DFT (r2SCAN) run on ferroelectric CDP, biaxially strained by -2.4% in the (001) plane finished: min. optical phonon freq. at Γ (imag. as negative) = 44.29 cm-1, ⟨ε∞⟩ = 2.354, n_avg (long-wavelength limit, mean over directions) = 1.534; vs lab value: unstrained CsH2PO4 (P21/m): refractive index = 1.508 (at 589 nm, least principal value, optical microscopy)
DFT-PBEsol run on GeSiC (space group Imm2), -2% biaxial strain in the (001) plane finished: cell volume per atom = 13.8 Å^3/atom
GFN1-xTB (tight binding) run on platinum(IV) selenide, two-dimensional crystal (remark: without LO-TO splitting) finished: top zone-centre optical mode = 218 cm-1
DFT-PBEsol run on rhombohedral CoRh (space group #166) finished: formation energy = 0.08 eV per atom
DFT (r2SCAN) run on monoclinic In2N4ScY (space group #6), ε_biax = +3% in the (001) plane, all other strains zero finished: avg. NN distance rNN = 2.357 Å, shortest center-to-vertex distance in the In coordination polyhedron = 2.335 Å, longest In bond length in the first coordination shell = 2.455 Å
DFT-PBE run on cubic GaMn3 (space group #225), lattice fixed to that of Mn3Si finished: electronic density of states near the Fermi level (within about 0.2 eV) = 1.271 states/eV per atom, average electron speed at the Fermi level = 1.575 10⁵ m/s, spin polarization near the Fermi level = 30.36 %, largest atomic spin magnetic moment = 1.100 Bohr magnetons; vs lab value: unstrained GaMn3 (D0_22, I4/mmm): ordered moment = 3.29 μB (for Mn, 2b site, total magnitude, tilted 21 deg from c-axis, neutron diffraction)
DFT (r2SCAN) run on orthorhombic Si4Ti3V (space group #47) finished: electronic density of states near the Fermi level (within about 0.2 eV) = 0.583 states/eV per atom
rev-vdW-DF2 run on NbSi2C2Sn (space group P3m1) finished: electronic density of states near the Fermi level (within about 0.2 eV) = 0.670 states/eV per atom